| Formula | Symmetry | Functional | Maximum atomic magnetic moment μ_max [μ_B] | Spontaneous magnetization [T] | E(lowest non-FM order) − E(FM) [meV per magnetic atom] |
|---|---|---|---|---|---|
| rhombohedral CrWF₆ | #148 | r²SCAN+rVV10 | 2.62 | 0.71 | 15 |